Simulation summary

We ran LDA (VWN) on Sr5CaN2Bi2 [#139] (remark: doubtful: it includes the strain energy of another functional's geometry) and found that its ΔH_mix relative to Ca3NBi (Pm-3m) and Sr3NBi (Pm-3m) is 8.225 meV per atom.